Simulation summary

Task: estimate the RPBE//r²SCAN+rVV10 result for a neutral B atom on In's site in adsorbate-free InP(001) in the 2×4 mixed-dimer structure (2.77 nm² surface cell) (remark: r2SCAN+rVV10 missed its lab check; includes a rearrangement of the surface).
Answer: segregation energy from the sixth atomic layer to the second atomic layer (a fourfold site next to one cation) (negative if favourable) -0.43 eV